Computed values

Ta2Re3W2 in Cm, No. 8 | r2SCAN | W–neighbour distance averaged over the 8 closest atoms 2.737 Å | Re–neighbour distance averaged over the 8 closest atoms 2.742 Å
Ta3WCo6 in P1, No. 1 | r2SCAN | W–neighbour distance averaged over the 8 closest atoms 2.586 Å